Calculated properties

Crystal, Case, Method, Remark, O 1s XPS binding energy shift (initial-state approximation) referenced to the mean of all O sites in the defect-free film [eV], Initial-state O 1s core-level shift (CLS) from the same atom's binding energy in the pristine structure [eV]
amorphous In-Zn oxide (In:Zn = 1:3), "O atom (bonded to 1 In and 3 Zn; to 2 In and 2 Zn without the defect; 2.48 Å from the defect) at interstitial H (charge -1; as a hydroxyl; nearest metals Zn at 2.4 Å, Zn at 2.5 Å, Zn at 2.6 Å, Zn at 2.6 Å and Zn at 2.7 Å)", DFT (r2SCAN), "not checked against measurements; a learned potential made the glass; it may ionize in a larger cell; metals trap two of the electrons, and in HSE06 such forms are almost never as stable as charge +1; without the cell's charged background, about 0.2 eV higher per unit of positive charge; with the core hole its sign may differ", 0.18, -0.22
amorphous phase of In-Ga-Zn-O with 4:1:1 cation stoichiometry, "O atom (bonded to 3 In and 1 Ga; 3.82 Å from the defect) at an O vacancy (charge +2; the missing O was bonded to 3 In and 1 Zn; nearest metals In at 2.4 Å, In at 2.4 Å, In at 2.5 Å, Zn at 2.5 Å and Zn at 3.2 Å)", DFT (r2SCAN), "not checked against measurements; a learned potential made the glass; without the cell's charged background, about 0.2 eV higher per unit of positive charge; with the core hole its sign may differ", 0.56, -0.03
amorphous InGaZnO4 (a-InGaZnO4), "O atom (bonded to 3 In and 1 Zn; 3.09 Å from the defect) at an O vacancy holding two H (charge 0; as two H on metals; the missing O was bonded to 1 In, 1 Ga and 1 Zn; nearest metals Ga at 1.8 Å, Zn at 2.2 Å, In at 2.3 Å, Zn at 2.8 Å and Ga at 3.6 Å)", DFT (r2SCAN), not checked against measurements; a learned potential made the glass; includes a lasting rearrangement of the glass; with the core hole its sign may differ, 0.62, 0.35
amorphous indium-zinc oxide (1:2 In:Zn), "O atom (neighbours Zn at 1.88 Å (which has 3 O), In at 2.16 Å (5 O), In at 2.23 Å (6 O), In at 2.51 Å (6 O); 2.62 Å from the defect) at an O vacancy (charge +2; the missing O was bonded to 2 In and 2 Zn; nearest metals In at 2.2 Å, Zn at 2.3 Å, Zn at 2.4 Å, In at 2.6 Å and Zn at 3.4 Å)", DFT (r2SCAN), "not checked against measurements; a learned potential made the glass; includes a lasting rearrangement of the glass; without the cell's charged background, about 0.2 eV higher per unit of positive charge; with the core hole its sign may differ", 0.43, 0.96